DFT results

When Im-3m Ta(110) on Pnma LaGaO3(100) is calculated with r2SCAN+rVV10, the shortest film–substrate distance is 2.09 Å and the interface dipole Δ is 1.85 eV.